Q: What does r2SCAN+rVV10 give for monoclinic (P21/c) Hf0.5Zr0.5O2 with Sr on 3.12% of the cation sites and compensating vacancies on 1.56% of the O sites (clamped to the polar phase's (001) plane at -2% biaxial strain, in its own lowest orientation, one quasi-random Zr16Hf15SrO63 cell)?
A: The monoclinic angle is 97.8 deg, the volume/cation is 33.85 Å³ and the average in-plane stress (positive = tensile, negative = compressive) is -9.4 GPa.

Q: What does RPBE give for atomic Cl adsorbed on bare cubic TaN(100), distorted (coverage 0.65 per nm²) (remark: the thin slab distorts; the surface is metastable, as it has a lower form)?
A: The d_min(Cl_ads-Ta_surf) is 2.43 Å.

Task: estimate the B3LYP-D4/C-PCM result for Si–N bond rupture upon HCl attack on the silicon nitride model compound Si(NHSiH3)2F-NHSiH3 in aqueous media (with 3 extra water molecules treated explicitly, 1 mol L⁻¹ preassembled etchant, via an associative pathway) (remark: this method missed its lab check; ωB97M-V's Si-N barriers are far below those from measured etch rates).
Answer: free energy rise between the two structures that determine the ωB97M-V barrier (25 °C) 68.5 kJ mol⁻¹

Q: What does HSE06 ΔSCF on r2SCAN+rVV10 geometries give for a C atom (in CO2; bonded to 2 O, and to Si of the surface) of reacted CO2 (inserted into a surface Si-Si bond) on Si(100)(2×1) with 0.5 ML OH and 0.5 ML H paired on each dimer, with OH confined to one side of the row (0.85 nm⁻² coverage) (remark: other products may be lower; less sure, as electrons probably drifted into a level that the hole pulls down)?
A: The C 1s core ionization energy (relative to the vacuum level of the surface with no adsorbate, calibrated using one experimental peak) is 292.23 eV.

Task: estimate the DFT-r2SCAN result for Cl-doped Σ7 (0001) twist grain boundary in hcp Ru (substitutional at the most compressed Ru site, one solute per 1.33 nm²) (remark: this method missed its lab check).
Answer: segregation energy relative to a substitutional site in bulk Ru (negative = favorable segregation) -0.26 eV

Task: estimate the ωB97M-V//ωB97X-D3(BJ) result for the gas-phase ion-pair formation e⁻ + TaF5(NHMe2) → TaF5⁻ + HNMe2⁺ + e⁻ (remark: not checked against measurements).
Answer: thermodynamic energy threshold E_thr at 0 K 8.54 eV

Task: estimate the LDA on r2SCAN+rVV10 geometries result for a substrate-free Hf0.5Zr0.5O2 film with a thickness of 6 cation layers, cut parallel to the (001) plane of the polar Pca21 crystal (polar axis c, Hf and Zr in alternate planes, at -3% biaxial strain, with 1 × (OH⁻ added on the positive face and H⁺ added on the negative face) per 25 Å² cell) (remark: not checked against measurements; sensitive to the arrangement of H).
Answer: vacuum level offset ΔE_vac (positive polar face minus negative polar face) -0.62 eV

Task: estimate the LAK on r2SCAN geometries result for an O atom (neighbours Ga at 1.86 Å (which has 5 O), Ga at 1.88 Å (3 O), In at 2.08 Å (5 O); 3.38 Å from the defect) at an O vacancy holding one H (charge 0; as H on metal; the missing O was bonded to 1 In, 1 Ga and 1 Zn; nearest metals Ga at 1.7 Å, In at 1.8 Å, Zn at 2.1 Å, Ga at 3.5 Å and Zn at 3.6 Å) in amorphous phase of In-Ga-Zn-O with 1:4:1 cation stoichiometry (remark: not checked against measurements; a learned potential made the glass; it may ionize in a larger cell; this form is never the stable one in HSE06).
Answer: A_iso(¹⁷O) -44.9 MHz, smallest-magnitude principal component of the oxygen-17 hyperfine interaction -37.1 MHz, intermediate-magnitude principal component of the oxygen-17 hyperfine interaction -37.4 MHz and oxygen-17 principal hyperfine parameter A of largest magnitude -60.1 MHz

Task: estimate the DFT-PBEsol result for substitutional Au (AuCo) in hcp cobalt metal (space group #194).
Answer: local moment of the impurity atom 0.2 μ_B and change in total magnetic moment due to the defect -1.6 μ_B

Task: estimate the HSE06+D3(BJ)//r2SCAN+rVV10 result for a 4-atom tungsten cluster supported on β-Si3N4(10-10) bearing 4.5 NH2 and 4.5 NH per square nanometre (lowest total energy among the structures sampled, no cluster-surface reaction) (remark: the same calculation in r2SCAN+rVV10 missed its lab check; may include a change of the surface itself; rests on an intact structure that is metastable against reacting with the surface).
Answer: binding energy per atom relative to isolated adatoms (positive = bound) 3.08 eV

Task: estimate the r2SCAN+rVV10 with HSE06 band edges result for Sr on Mo's site in 2H-MoS2 (space group P63/mmc) (remark: not converged with the cell's size; a lower state may be missing).
Answer: acceptor ionization energy (−1/0) 0.22 eV and (−1/0) thermodynamic transition level below the conduction band edge 1.25 eV

Task: estimate the DFT-HSE06 result for interstitial Ag (Ag_i) in alpha-quartz silicon(IV) oxide (charge 0, spin 1/2, about C2 symmetry, nucleus: Ag with 4 O at 2.36 to 2.58 Å and 1 Si at 2.46 Å, part of the defect and with the most spin) (remark: transition-metal guests' couplings missed their lab check; this charge is never the stable one; the orbital term is left out, and may be large).
Answer: b(¹⁰⁷Ag) (A∥ = a + 2b) -7.23 MHz

Task: estimate the r2SCAN+rVV10//rev-vdW-DF2 result for splitting of surface-bound CuO(acac) into CuO* and acac* at Cu(111) (acac: acetylacetonate) (remark: this method puts whole depositions too far uphill).
Answer: reaction energy E_rxn, non-interacting separate adsorbates 0.87 eV

Q: What does PBEsol ΔSCF on HSE06 geometries give for a Hf atom (bonded to 6 O at 2.10 to 2.52 Å and 1 Hf at 3.81 Å; 1.9 Å from the defect's centre; 1.4 Å into the monoclinic HfO2 from the interface) at an O vacancy (charge -1; spin moment 1 μB; 1.5 Å into the monoclinic HfO2 from the interface) in a stack of monoclinic HfO2(001)/amorphous SiO2 stack (remark: atoms' shifts narrowly missed their lab check; one small model of the interface; the mean of any spin-split line; the frozen core made Hf's shifts 21% too large in test molecules)?
A: The Hf 4f XPS peak shift on the binding-energy scale, measured from the mean position inside the defect-free monoclinic-phase HfO2 is -0.99 eV.

Task: estimate the DFT-r2SCAN result for an interstitial O2 molecule in amorphous In-Ga oxide (In:Ga = 1:1) (at a site beside a void where it rests at charge 0 as a triplet O2 molecule, with O bonded to no metal, and O bonded to no metal) (remark: a learned potential made the glass; not checked against measurements, and a related check on crystals missed; one site in one model; includes a lasting rearrangement of the glass).
Answer: effective U of the defect -0.74 eV

Task: estimate the HSE06 on r2SCAN geometries result for an added Sn atom in a-Si3N4 (q = 0 e, averaged over the simulation cells) (remark: not checked against measurements; a learned potential made the glass; the guest binds to a flaw of the glass in some cells; may be too low, as a lower state was found; an electronic state is unsure; a lower path may be missing).
Answer: Em (10 Å, from lowest-energy site) 6.03 eV

Q: What does DFT (LDA) give for anatase TiO2 ((001) film at +0.5% biaxial strain, space group I41/amd) (remark: not checked against measurements)?
A: The total-energy difference (strained minus stress-free cell) is 1.6 meV per formula unit and the mean biaxial stress (negative if compressive) is 1.5 GPa.

Task: estimate the PBEsol (partly with r2SCAN force constants) + T-matrix and Boltzmann transport result for V on Si's site in 3C-SiC (space group F-43m) (charge +1, no free-carrier scattering, 1e20 defects/cm³) (remark: the same calculation in r2SCAN missed its lab check on dopants that give free carriers; the defect's scattering is probably a little low; may not be converged in the phonon mesh; from a small supercell, whose images affect the defect strongly).
Answer: lattice thermal conductivity at 300 K with a boundary scattering length of 20 nm 30.2 W/m·K, lattice thermal conductivity at 300 K with a boundary scattering length of 100 nm 68.7 W/m·K and lattice thermal conductivity at 300 K with a boundary scattering length of 1000 nm 133 W/m·K

Task: estimate the ωB97M(2)//PBE0-D3(BJ) result for the gas-phase reaction AlH3(NCMe) → AlH3 + MeCN (NCMe: acetonitrile) (remark: this method missed its lab check).
Answer: bond dissociation enthalpy, ΔH_298 83.7 kJ mol⁻¹

Task: estimate the CCSD(T)//ωB97X-D3(BJ) result for the gas-phase electron-impact dissociative ionization MoOCl(OH) + e⁻ → OH⁺ + MoOCl + 2e⁻ (remark: not checked against measurements; some of this molecule's thresholds have a large triples correction).
Answer: thermodynamic energy threshold E_thr at 0 K 17.47 eV

Task: estimate the ωB97M-V//ωB97X-D3(BJ) result for F⁻ production by DEA to gas-phase SnF(OH)3 with Sn(OH)3 as the neutral fragment (remark: not checked against measurements).
Answer: thermodynamic energy threshold E_thr at 0 K 1.46 eV

Q: What does HSE06 on r2SCAN geometries give for a Zn atom (bonded to 4 O; 3.76 Å from the defect) at an O vacancy holding two H (charge 0; as two H on metals; the missing O was bonded to 3 In; nearest metals In at 2.0 Å, In at 2.3 Å, In at 2.8 Å, Zn at 3.5 Å and Zn at 3.6 Å) in indium zinc oxide (amorphous, 1 In per 5 Zn) (remark: such values missed their lab check; a learned potential made the glass)?
A: The C_Q(⁶⁷Zn) is -21.0 MHz.

Task: estimate the r2SCAN+rVV10 result for tetragonal (P4mm) BaTiO3(001) sandwiched between short-circuited Pt(001) electrodes (21 cation planes thick, ending in BaO, fcc Pt strained to fit the film, abrupt single-domain model) (remark: not checked against measurements).
Answer: bulk-normalized out-of-plane polarization at the film's midplane 110 %

Task: estimate the LAK on r2SCAN geometries result for an H atom (neighbours Zn at 1.72 Å (which has 4 O), In at 1.79 Å (5 O); nearest O at 2.35 and 2.48 Å) at interstitial H (charge -1; as H on metal; nearest metals Zn at 1.7 Å, In at 1.8 Å, Zn at 2.8 Å, In at 2.8 Å and Ga at 2.9 Å) in amorphous InGaZnO4 (remark: such values missed their lab check, which had only other elements; a learned potential made the glass; usually not the lowest form at this charge).
Answer: nuclear quadrupole coupling constant C_Q of ²H 0.082 MHz and quadrupole asymmetry parameter η 0.03